First-principles data

## Ag3Mn2Sb3O12 in R3, #146
r²SCAN+U results
heat of formation: -1.4 eV atom⁻¹